Crystal	Space group	System	Method	Remark	Static dielectric constant	experimental value
Rb2Li2MgZnSe4	C222	-	r2SCAN	-	9	-
beta-BeO	-	+4.5% biaxial strain in the (110) plane, other dimensions held	PBEsol	-	8	unstrained BeO (wurtzite, P63mc): static permittivity = 6.5 (293 K, at 1 MHz)
Na3TeF	Pm-3m	at 2 GPa	PBEsol	-	9	-
BeNa₂GeSe₃S	P1	-0.75% biaxial strain in the (001) plane	r2SCAN	-	9	-
CsHO	Cmc2₁	+3% biaxial strain in the (001) plane	r2SCAN+D3(BJ)	-	12	-
ScGaBi₂S₆ (scandium gallium bismuth sulfide)	Pm	-	PBEsol	doubtful	37	-
IrRbNaKH₆	F4̄3m	-	LDA	-	17	-
MgSr₄AsP₇	Cm	-	PBEsol	doubtful	19	-
K₂NaSb (potassium sodium antimonide)	F4̄3m	-	PBEsol	doubtful	17	-
β-TeO₃	-	-	PBEsol+D3(BJ)	-	14	-
Sr₂ScBiO₆ (strontium scandium bismuth oxide)	I4/m	-	r2SCAN+D3(BJ)	-	23	-
ordered Cd₀.₄Zn₀.₆Te	I4̄m2	-	r2SCAN	-	11	-
Ba₂CaWO₆ (barium calcium tungsten oxide)	C2/m	-1% uniaxial strain along [001]	PBEsol	-	28	-
double perovskite AlLiK₂H₆	-	-0.8% biaxial strain in the (001) plane	r2SCAN+D3(BJ)-ATM	-	8	-
IrPTe	P213	-	PBEsol	-	24	-
CuGaCl₄ (copper gallium chloride)	I4̄	+1% biaxial strain in the (001) plane	PBEsol	-	5	-